DFT results

crystal  space group  case  functional  remark  ¹³C isotropic hyperfine parameter a_iso [MHz]  anisotropic ¹³C HFC A_aniso (A∥ = A_iso + 2A_aniso) [MHz]  site spin magnetisation (Voronoi-cell integration) [electrons]
C  Fd-3m  Na on C's site, charge -2, spin 1/2, about C3v symmetry, nucleus: C with 4 C at 1.47 to 1.56 Å and 1 Na at 2.46 Å, 1.47 Å from the atom with the most spin, mean of 3 alike  PBEsol on HSE06 geometries  not a gapped ground state in this method  -8.99  -0.74  0.003
4H-SiC  P63mc  B on Si's site next to Cl on C's site, 4H polytype, charge -1, spin 1/2, on the hexagonal site of C and the quasi-cubic site of Si, about C1 symmetry, nucleus: C with 4 Si at 1.88 to 1.89 Å, 4.42 Å from the atom with the most spin  PBEsol on HSE06 geometries  -  24.5  1.41  0.016
baddeleyite-type hafnia  -  C-Ta pair (C_O–Ta_Hf), charge 0, spin 1/2, on the O site with 4 Hf at a mean 2.20 Å, about C1 symmetry, nucleus: C with 1 Ta at 2.03 Å and 3 Hf at 2.25 to 2.34 Å, part of the defect and with the most spin  DD-PBE0 on HSE06 geometries  this charge is never the stable one  28.0  57.4  0.688